DFT results

ZnSbP (No. 156) (fixed HgSbP cell) was studied in rVV10, where its mean nearest-neighbor separation equals 2.831 Å and its average Zn-site bond length (12 nearest neighbors) equals 3.685 Å.
Within r2SCAN+rVV10, SnTe2 (No. 194) (fixed TiTe2 cell) is found to have a mean nearest-neighbor separation of 3.005 Å and an average Sn-site bond length (6 nearest neighbors) of 3.005 Å.
Within DFT-r2SCAN, Mo2VC (P63/mmc) (on the lattice of Ti2VC) is found to have a mean nearest-neighbor separation of 2.292 Å and an average Mo-site bond length (3 nearest neighbors) of 2.109 Å.
Within DFT-r2SCAN, Al7AgCa2 (No. 115) (fixed La2AgAl7 cell) is found to have a mean nearest-neighbor separation of 2.741 Å and an average Ca-site bond length (16 nearest neighbors) of 3.432 Å.
NaCaAs (F-43m) (on the lattice of NaCaP) was studied in DFT-r2SCAN, where its mean nearest-neighbor separation equals 2.928 Å and its average As-site bond length (8 nearest neighbors) equals 2.928 Å.
Within DFT-r2SCAN, Cd3Hg4Se2Te5 (No. 160) (fixed Hg4Zn3Se2Te5 cell) is found to have a mean nearest-neighbor separation of 2.688 Å and an average Cd-site bond length (4 nearest neighbors) of 2.705 Å.
Cu3Hf (No. 221) (fixed VCu3 cell) was studied in DFT-r2SCAN, where its mean nearest-neighbor separation equals 2.611 Å and its average Hf-site bond length (12 nearest neighbors) equals 2.611 Å.
Al4Ga4NAs7 (No. 160) (fixed In4Al4NAs7 cell) was studied in DFT-r2SCAN, where its mean nearest-neighbor separation equals 2.430 Å and its average Ga-site bond length (4 nearest neighbors) equals 2.506 Å.
Within DFT-r2SCAN, Y2BaO4 (No. 63) (fixed BaLa2O4 cell) is found to have a mean nearest-neighbor separation of 2.400 Å and an average Y-site bond length (6 nearest neighbors) of 2.416 Å.
Within DFT-r2SCAN, Li4HF3 (No. 221) (+0.75% shear, axes [110] and [001]) is found to have a mean nearest-neighbor separation of 1.999 Å, a minimum distance from Li to its nearest neighbors of 1.999 Å and a longest Li bond length in the first coordination shell of 1.999 Å.
GeBr2 (No. 19) was studied in rVV10, where its mean nearest-neighbor separation equals 2.831 Å, its a-axis length equals 6.448 Å, its lattice constant b equals 6.876 Å and its average first-shell bond length around the Br site equals 2.832 Å.
Pd4Nb (No. 87) (biaxially strained by -1.5% in the (001) plane, cell otherwise fixed) was studied in DFT-r2SCAN, where its mean nearest-neighbor separation equals 2.737 Å, its minimum distance from Nb to its nearest neighbors equals 2.737 Å and its longest Nb bond length in the first coordination shell equals 2.778 Å.